Calculated properties

InK₄Br₅ in No. 87, S_{Br} (next to 2 In and 4 K), 1 in 20
functional: PBEsol
total magnetization of the cell: 0.993 μ_B
max. atomic spin moment ms: 0.195 μ_B

TaVO₄ in No. 109, Zr_{Ta}, 1 in 6
functional: r²SCAN
total magnetization of the cell: 11 μ_B
max. atomic spin moment ms: 1.634 μ_B